compound; system; method; remark; mean energy of the S s level in the conduction band (above the valence band edge) [eV]; bottom of the S s level in the conduction band (above the valence band edge) [eV]; top of the S s level in the conduction band (above the valence band edge) [eV]; filling of the S s level in the conduction band [%]; share on S of the S s level in the conduction band [%]
hexagonal SiC (4H, P6₃mc) containing 7.6×10²⁰ S atoms/cm³ in place of 1.56% of the Si atoms; neutral charge state, periodic dopant images, hexagonal site coordinated by 4 C, cell held at the pristine r2SCAN lattice, point symmetry m (Cs), SOC neglected; TASK on r2SCAN geometries; "not checked against measurements; another form is close in energy, and other methods may prefer it"; 2.95; 2.76; 3.10; 0.0; 29